Calculations on the etch step (*O)3Si(OH) + H2O(g) + H2O(g) → (*O)2Si(OH)2 + *OH + H2O(g) (H2O breaking the Si-O back bond, with a second H2O as the proton's relay) on α-cristobalite SiO₂(101) with 4.9 × 10¹⁴ NH₂ cm⁻² (simulation box with 1.63 nm² in-plane area) with r²SCAN+rVV10 (remark: the surface is metastable, as it has a lower form) yield a lower bound on the transition state's imaginary frequency of 723 cm-1.